{"formula": "Zr3VCN", "sg": "Imm2, No. 44", "case": "on the lattice of Ti3VCN", "xc": "GGA-PBEsol", "lowest zone-centre optic mode frequency (negative when imaginary) [1/cm]": 179.8}
{"formula": "Ta6C5", "sg": "C2/m, No. 12", "case": "+1% biaxial strain in the (001) plane", "xc": "r²SCAN", "lowest zone-centre optic mode frequency (negative when imaginary) [1/cm]": 109.0}